Calculated properties

compound & system & theory & remark & net spin on all the Cl atoms [electrons] & net spin on all the H atoms [electrons] & net spin on all the O atoms [electrons] & net spin on all the Zr atoms [electrons] \\
\hline
m-zirconium oxide & nearest-neighbor Cl_O–H_i pair, q = +1, S = 1/2, 3-fold coordinated O site with a mean Zr–O distance of 2.09 Å, approximate C1 symmetry & hybrid DFT (HSE06) & this charge is never the stable one & 0.02 & 0.04 & 0.25 & 0.69 \\